Q: What does r2SCAN give for Mn3Sn [Pm-3m] (remark: not the ground state)?
A: The enthalpy of formation is 0.00 eV/atom.

Q: What does LAK give for KBaGeO3F [P-6m2]?
A: The enthalpy of formation is -2.38 eV/atom.

Q: What does SevenNet-0 (machine-learned potential) give for ordered KTa0.75Nb0.25O3 [Im-3m]?
A: The enthalpy of formation is -2.64 eV/atom.

Q: What does HSE06 give for Zr3Ti2VCu2 [C2] (remark: doubtful: it includes the strain energy of another functional's geometry)?
A: The enthalpy of formation is 0.02 eV/atom.